Computed values

With SevenNet-0 (machine-learned potential), we obtain for Se_{P} (site 3 of 4) in rhombohedral Al5Ga2P4As3 in R3m (substituted fraction x = 1/16) an energy of substitution of -0.25 eV. With rVV10, we obtain for neutral V_{Se} (site 1 of 4) in monoclinic ordered PtS0.75SeTe0.25 in Cm (24-site supercell) (remark: doubtful: it relaxed to a cell whose proportions differ from the given one's by over 8%) an electronic DOS in a window of about ±0.4 eV centered on the Fermi energy of 0.317 states/eV per atom. Calculations on the (100) surface plane of tetragonal CuNi2Co in I4/mmm (3.5 Å thick layer) with WC yield an electronic DOS in a window of about ±0.2 eV centered on the Fermi energy of 1.125 states/eV per atom, a spin polarisation of the electronic states near the Fermi level of -65.78 % and a largest atomic spin magnetic moment of 1.826 μB. With PBEsol, we obtain for the (110) surface of CoPd4Al5 in P4/mmm (6.3 Å film) a net magnetization of 0.02 μ_B/atom. Calculations on Ni_{V} (12-fold site) in tetragonal V3B2 in P4/mbm (16.7% Ni doping) with r2SCAN-L yield an electronic DOS in a window of about ±0.4 eV centered on the Fermi energy of 0.607 states/eV per atom. With HSE06, we obtain for a neutral O vacancy (6-fold site) in Ba3SrFe2O9 in P-3m1 (45-atom cell) (remark: not the ground state) a calculated largest spacing between adjacent energy levels near the Fermi level of 1.383 eV, a calculated HOMO-LUMO energy gap ΔEHL of 1.383 eV, a total spin moment per cell of 20 μB and a largest atomic spin magnetic moment of 3.188 μB. Calculations on the (10-11) surface plane of rhombohedral Sn3Pt2 in R-3c (11.1 Å thick layer) with PET-OMat-S (machine-learned potential) yield a γ_surf of 0.79 J m-2. With HSE06, we obtain for Al_{Zn} in hexagonal Zn2YBaGe2 in P63/mmc (substituted fraction x = 1/12) (remark: doubtful: it includes the strain energy of another functional's geometry) an energy of substitution of -0.06 eV.